crystal  symmetry  case  functional  remark  elastic-constant Debye temperature TD [K]  measured
bct Sn  I4/mmm  -  PBEsol  -  116.8  Sn (phase not stated): Debye temperature = 199 K (calorimetric, low-temperature limit)
H₈Mn₃P₂O₁₂  P2₁/c  -  PBEsol  not the ground state  497.6  -
AgCu₈  P3̄1m  -  PET-OMat-S (machine-learned potential)  -  303.3  -
CaLaNi₂Si₄  Amm2  -  PBEsol  -  460.4  -
SrAgO₂  P4/mmm  -  r2SCAN  -  391.5  -
CdPt2Al  P4/mmm  on the lattice of MgPt2Al  PBEsol  -  276.5  -
XA-type Fe₂CoSi  -  -  optPBE-vdW  -  518.0  -
Hf₂Se₃  C2/m  -  PBEsol  -  267.4  -
CoSn  C2/m  -  PBEsol  -  366.9  -
ZnTiO₃  Pnma  -  HSE06  -  688.1  -
HfPdCu  I4mm  -  HSE06  -  311.1  -
CdGeAs₂  P4̄m2  -  PBEsol  -  227.0  CdGeAs2 (chalcopyrite, I-42d): Debye temperature = 241 K (calorimetric, 0 K value, low-temperature specific heat)